When K2CdSnS4 [No. 5] is calculated with SevenNet-l3i5 (machine-learned potential), the bulk modulus B0 is 21 GPa.